Calculated properties

At the r2SCAN+rVV10 level, Sn<sub>2</sub>AgAs<sub>3</sub> (Imm2, #44) (no spin) shows a volume per atom of 27.4 Å3/atom.
According to r2SCAN, CrV<sub>7</sub> (I4/mmm, #139) has a D<sub>calc</sub> of 6.52 g/cm^3, an atomization energy per atom of 4.51 eV per atom and an electronic DOS g(E<sub>F</sub>) of 1.50 per eV per atom.